According to r2SCAN+rVV10 with HSE06 band edges, BaAl₂Te₄(100) (P4/nbm)/AgInO₂(01-12) (R-3m) has a VBM of BaAl₂Te₄ relative to AgInO₂ of 1.12 eV and a CBM of BaAl₂Te₄ relative to AgInO₂ of 1.51 eV.

According to DFT-r2SCAN, the HfSiO₄–crystalline OsRh interface, interfacial oxygen 7 nm⁻² (remark: a learned potential made the glass; this method failed its lab check) has a WF_eff of 6.264 eV.

At the r2SCAN with hybrid band edges level, the GaN–Dy₀.₆Hf₀.₄O₁.₇ interface (remark: a learned potential made the glass; 4f levels left out) shows a valence-band offset ΔEv (barrier for holes) of 1.255 eV.

At the DFT-r2SCAN level, the ZrO₂–largely disordered AlNi interface, interfacial oxygen 2 nm⁻² (remark: a learned potential made the glass; this method failed its lab check) shows a WF_eff of 3.709 eV.

At the r2SCAN+rVV10 level, Mg(OH)₂(0001) (P-3m1)/RuAl(110) (Pm-3m) (remark: an idealized interface; this method failed its lab check) shows a frozen-ion inverse interfacial capacitance of 0.6 m²/F and an interface contribution to EOT (frozen ions) of 0.2 Å.

According to DFT-HSE06, Cl in an interstitial site at the interface between Sc₃Si₅(11-20) and the Si(001) substrate (1.12×10¹⁴ cm⁻²) (remark: another sort of site lies lower; a lone dopant may differ; an idealized interface; the same calculation in r2SCAN failed its lab check) has a segregation energy from bulk Si of -3.47 eV, a dopant energy at the interface relative to that in bulk Sc₃Si₅ of -1.60 eV, a relative solute energy in bulk Sc₃Si₅ (solute in bulk Si taken as zero) of -1.86 eV and a ΔΦBn (doped − undoped) of 0.08 eV.

According to r2SCAN+rVV10, PrHg(100) (Pm-3m)/InGa₃N₄(010) (Cm) [wurtzite (11-20)] (remark: this method failed a lab check: work of separation) has an ideal work of separation of 2.99 J/m^2.

At the r2SCAN+rVV10 level, CuInTe₂(001) (I-42d)/CuI(100) (F-43m), coincidence cell 2 (remark: not checked against measurements) shows a VBM of CuInTe₂ relative to CuI of -0.15 eV and a CBM of CuInTe₂ relative to CuI of -1.39 eV.

According to r2SCAN+rVV10, GeO₂(10-10) (P3₁21)/Pd(111) (Fm-3m) (remark: this method missed its lab check) has a static relative permittivity of the film normal to the interface of 6.42.

According to r2SCAN+rVV10, Cu(001) on MgGa2O4(001) (spinel structure) (remark: this method failed a lab check: a work of adhesion's change between two substrates) has an ideal work of separation of 0.92 J/m^2, an adhesion energy Wad (capped at twice the metal's surface energy) of 0.92 J/m^2 and a contact angle θ of 123 degrees.

At the r2SCAN+rVV10 level, HfO₂(101) (P4₂/nmc)/CdTe(110) (F-43m) shows an ideal work of separation of 0.46 J/m^2, a shortest interatomic distance across the interface of 2.32 Å and an interface dipole of -0.18 eV.

At the r2SCAN with HSE06 band edges level, GaN(10-10) contacted by HfIr₃ (remark: this method failed its lab check) shows an electron injection barrier of 1.09 eV and a hole injection barrier of 2.07 eV.